DFT results

Crystal	Symmetry	Case	Functional	Remark	Result
Ga$_5$Mg$_2$	I4/mmm	r²SCAN geometry	PBEsol + Boltzmann transport with a constant mean free path	the same calculation in r2SCAN missed its lab check; a component's sign depends on the scattering that is assumed	low-field ordinary Hall constant at 295 K for a field applied along the a direction (positive if hole-like) 4.82 ×10⁻¹⁰ m³/C; ordinary Hall resistivity per unit field ρ$_H$/B at 295 K for weak B along c (negative for electron-like conduction) -0.641 ×10⁻¹⁰ m³/C; directional mean of the ordinary Hall coefficient for ω$_{cτ}$ ≪ 1 at 295 K (R$_H$ < 0 for electrons) 3.00 ×10⁻¹⁰ m³/C
a regular Si-Si bond with added H near the interface of nitrided SiO2 on Si(001)	-	1.2 Å into the Si from interface 1	DFT (r2SCAN)	one site in one model; the defect moves or rebonds away from this site; not checked against measurements	binding energy E$_b$ referenced to an isolated H atom, positive for a bound state, with the defect charge unchanged at 0 1.60 eV
glassy InGaZnO$_4$	-	O atom (bonded to 1 In, 1 Ga and 2 Zn; 2.69 Å from the defect) at an O vacancy holding one H (charge -1; as H on metal; the missing O was bonded to 1 In and 3 Zn; nearest metals Zn at 1.7 Å, Zn at 1.9 Å, Zn at 2.6 Å, In at 3.1 Å and Ga at 3.3 Å)	DFT (r2SCAN)	such values missed their lab check; a learned potential made the glass; metals trap two of the electrons, and in HSE06 such forms are almost never as stable as charge +1	¹⁷O quadrupolar coupling constant C_Q 2.70 MHz; EFG asymmetry parameter η 0.68
CH3CH(CH2)CH3 ligand detachment from Rh(CH3CH(CH2)CH3)Cl2* to give RhCl2* and CH3CH(CH2)CH3* on the Al/Rh termination of RhAl(110)	-	-	optB88-vdW//rev-vdW-DF2	the same calculation in rev-vdW-DF2 missed its lab check	forward barrier E$_a$,fwd, referenced to the adsorbed reactant 0.81 eV
reaction H$_2$O$_2$ + SiH$_2$(SiH$_3$)$_2$ → SiH$_2$(OOH)(SiH$_3$) + SiH$_4$ in aqueous solution	-	1 M undissociated species in pure water, implicit solvent only	LC-ωPBE-D3(BJ)/SMD//B3LYP-D4	checked against only a few measurements	Gibbs free energy of reaction at 25 °C -39.5 kJ/mol
glassy Ga$_2$O$_3$	-	Ga atom (bonded to 5 O; to 6 O without the defect; 2.26 Å from the defect) at an O vacancy holding one H (charge -1; as H on metal; the missing O was bonded to 4 Ga; nearest metals Ga at 1.9 Å, Ga at 2.1 Å, Ga at 2.2 Å, Ga at 2.3 Å and Ga at 3.2 Å)	LAK on r2SCAN geometries	such values missed their lab check; a learned potential made the glass; metals trap two of the electrons, and in HSE06 such forms are almost never as stable as charge +1	⁷¹Ga quadrupole coupling constant (C_Q) -19.8 MHz
asymmetric 52.2° grain boundary (3 -4 0)/(2 -11 10) (Σ75) in fcc Al	-	-	LAK + Landauer transport	the same calculation in r2SCAN missed its lab check	specific resistance 0.438 fΩ m²; mean electron reflectivity seen from the (3 $\bar{4}$ 0) grain 36.6 %; mean electron reflectivity seen from the (2 $\bar{1}$1 10) grain 37.4 %; Landauer G/A 0.8456 ×10¹⁵ S/m²
GeH$_4$ on the bare ruthenium (0001) surface	-	coverage 0.99 per nm², reacted: split into GeH (on Ru) and 3 × H (on Ru), 3 Ge-H bonds opened	rev-vdW-DF2	the same calculation in r2SCAN+rVV10 missed its lab check	reactive adsorption energy E$_{ads}$ vs. gas-phase adsorbate (more negative = stronger binding) -3.77 eV
a-SiOCN containing 11 at.% H (Si$_{40}$O$_{40}$N$_{18}$C$_{10}$H$_{14}$ cell)	-	one Ar atom, at the bottleneck of one simulation cell, in a ring of 9 Si, 2 C, 4 N and 3 O atoms, centered 1.92 Å from the nearest atom of the unperturbed glass, shortest contact Ar–H 2.41 Å	rev-vdW-DF2 on r2SCAN+rVV10 geometries	not checked against measurements; the glass is a bond-switching model	permeation activation energy E$_P$ (maximum along the most favorable pathway through the glass, measured from the free gas) 1.33 eV; migration energy E$_m$ (deepest site to the peak of the lowest-barrier path across the glass) 1.62 eV
V$_3$B$_4$	Immm	-	RPBE	not checked against measurements	specific Sharvin conductance, (001) plane 0.723 ×10¹⁵ S/m²; specific Sharvin conductance, (100) plane 0.895 ×10¹⁵ S/m²; specific Sharvin conductance, (010) plane 0.784 ×10¹⁵ S/m²; specific Sharvin conductance, (110) plane 0.802 ×10¹⁵ S/m²; specific Sharvin conductance, (101) plane 0.888 ×10¹⁵ S/m²; specific Sharvin conductance, (011) plane 0.781 ×10¹⁵ S/m²
β-Si$_3$N$_4$	P6$_3$/m	Ti–C complex (Ti$_\text{Si}$–C$_\text{Si}$), charge 0, Cs symmetry, atom: the defect's C, with 4 N as neighbours	DFT (r2SCAN)	-	largest principal self-force constant with all other atoms frozen 27.8 eV/Å²; on-site force constant along the intermediate principal axis (all other atoms fixed) 25.9 eV/Å²; lowest eigenvalue of the single-atom Hessian (all other atoms frozen) 25.6 eV/Å²
hexagonal La$_2$O$_3$	-	La vacancy defect, charge 0, spin 1/2, about C1 symmetry, nucleus: La with 7 O at 2.27 to 2.86 Å, 3.35 Å from the atom with the most spin	hybrid DFT (HSE06)	a lower, rearranged state exists; the state is in doubt	N↑ − N↓ in the atom's Voronoi cell 0.004 electrons; site-projected net spin of s character (PAW sphere) 0.001 electrons; p-orbital spin population in the atom's PAW sphere 0.004 electrons; N$_d$↑ − N$_d$↓ in the atom's PAW sphere -0.001 electrons